DFT results

Q: What does r2SCAN meta-GGA give for an O atom (bonded to 2 Ga and 1 Zn at 1.83 to 2.03 Å) (the higher in coupling of 2 such) in amorphous indium gallium zinc oxide with an atomic ratio of In:Ga:Zn = 1:3:2 (defect-free, quenched sample 1) (remark: such values missed their lab check; a learned potential made the glass)?
A: The C_Q(¹⁷O) is 5.30 MHz and the η (EFG) is 0.68.

Task: estimate the LAK on r²SCAN geometries result for an O atom (bonded to 1 In and 2 Ga; 2.92 Å from the defect) at interstitial H (charge +1; as a hydroxyl; nearest metals Zn at 2.5 Å, In at 2.6 Å, Ga at 2.6 Å, In at 3.3 Å and Ga at 3.4 Å) in amorphous indium gallium zinc oxide with an atomic ratio of In:Ga:Zn = 4:2:3 (remark: such values missed their lab check; a learned potential made the glass; includes a lasting rearrangement of the glass).
Answer: C_Q(¹⁷O) 4.54 MHz

Q: What does LAK on r²SCAN geometries give for an O atom (bonded to 2 In and 2 Zn; 2.82 Å from the defect) at interstitial H (charge -1; as H on metal; nearest metals Zn at 1.6 Å, Zn at 1.7 Å, Zn at 2.9 Å, In at 2.9 Å and Ga at 3.0 Å) in amorphous indium gallium zinc oxide with an atomic ratio of In:Ga:Zn = 5:1:3 (remark: such values missed their lab check; a learned potential made the glass; usually not the lowest form at this charge)?
A: The C_Q(¹⁷O) is -2.17 MHz.

Task: estimate the HSE06 on r²SCAN geometries result for an O atom (bonded to 2 Ga and 1 Zn; to 2 Ga and 2 Zn without the defect; 3.86 Å from the defect) at an O vacancy holding one H (charge +1; as H on metal; the missing O was bonded to 1 In and 2 Zn; nearest metals Zn at 1.8 Å, In at 2.0 Å, Zn at 3.0 Å, Zn at 3.1 Å and Ga at 3.1 Å) in amorphous In-Ga-Zn oxide (In:Ga:Zn = 1:1:4) (remark: such values missed their lab check; a learned potential made the glass).
Answer: C_Q(¹⁷O) 5.70 MHz

Q: What does r2SCAN meta-GGA give for an O atom (bonded to 3 In; 2.58 Å from the defect) at interstitial H (charge +1; as a hydroxyl; nearest metals In at 2.6 Å, In at 2.6 Å, In at 2.7 Å, In at 3.2 Å and In at 3.5 Å) in amorphous indium gallium zinc oxide with an atomic ratio of In:Ga:Zn = 4:1:1 (remark: such values missed their lab check; a learned potential made the glass; the structure isn't a minimum in HSE06)?
A: The C_Q(¹⁷O) is 4.34 MHz and the η (EFG) is 0.10.

Task: estimate the HSE06 on r²SCAN geometries result for an O atom (bonded to 1 Ga and 2 Zn at 1.80 to 1.98 Å) in amorphous InGaZnO4 of low density (5.53 g/cm³) (defect-free, quenched sample 7) (remark: such values missed their lab check; a learned potential made the glass).
Answer: C_Q(¹⁷O) 4.24 MHz

Task: estimate the r2SCAN meta-GGA result for an O atom (neighbours In at 2.11 Å (which has 4 O), In at 2.19 Å (6 O), In at 2.27 Å (6 O), In at 2.45 Å (5 O); 2.59 Å from the defect) at an O vacancy (charge +2; the missing O was bonded to 3 In; nearest metals In at 2.3 Å, In at 2.5 Å, In at 2.6 Å, In at 2.6 Å and Ga at 3.5 Å) in amorphous In-Ga-O with In:Ga = 3:1 (remark: such values missed their lab check; a learned potential made the glass).
Answer: C_Q(¹⁷O) -4.21 MHz and η (EFG) 0.45

Task: estimate the HSE06 on r²SCAN geometries result for an O atom (bonded to 3 Ga at 1.84 to 2.07 Å) in amorphous In-Ga oxide (In:Ga = 1:5) (defect-free, quenched sample 1) (remark: such values missed their lab check; a learned potential made the glass).
Answer: C_Q(¹⁷O) -4.02 MHz

Q: What does r2SCAN meta-GGA give for an O atom (bonded to 1 In and 2 Ga at 1.82 to 2.13 Å) in amorphous indium gallium zinc oxide with an atomic ratio of In:Ga:Zn = 2:1:1 (defect-free, quenched sample 1) (remark: such values missed their lab check; a learned potential made the glass)?
A: The C_Q(¹⁷O) is 3.53 MHz and the η (EFG) is 0.17.

Q: What does r2SCAN meta-GGA give for an O atom (bonded to 1 In, 2 Ga and 1 Zn; 3.15 Å from the defect) at an O vacancy (charge 0; the missing O was bonded to 1 Ga and 3 Zn; nearest metals Zn at 1.4 Å, Zn at 1.6 Å, Zn at 2.0 Å, Ga at 2.5 Å and Zn at 2.9 Å) in amorphous indium gallium zinc oxide with an atomic ratio of In:Ga:Zn = 1:3:6 (remark: such values missed their lab check; a learned potential made the glass)?
A: The C_Q(¹⁷O) is 3.72 MHz and the η (EFG) is 0.72.

Task: estimate the r²SCAN with semicore states result for an O atom (bonded to 1 In and 2 Ga at 1.83 to 2.33 Å) in amorphous indium gallium zinc oxide with an atomic ratio of In:Ga:Zn = 2:2:1 (defect-free, quenched sample 2) (remark: such values missed their lab check; a learned potential made the glass).
Answer: C_Q(¹⁷O) -4.75 MHz

Task: estimate the HSE06 on r²SCAN geometries result for an O atom (bonded to 4 In at 2.08 to 2.27 Å) in amorphous indium gallium zinc oxide with an atomic ratio of In:Ga:Zn = 10:1:1 (defect-free, quenched sample 1) (remark: such values missed their lab check; a learned potential made the glass).
Answer: C_Q(¹⁷O) 2.10 MHz